DFT results

[DFT (r2SCAN)] N-site Al in TiN(111)/o-phase Hf0.5Zr0.5O2/TiN(111), in the electrode's outer plane at interface 1, at a site bonded to 6 Ti, 6.3×10¹³ per cm² (remark: one site in one model; the defect moves or rebonds away from this site; includes another atom's leaving its site): shortest bond length of the Al atom, to N = 2 Å, qB(Al), the net Bader charge = 0.48 e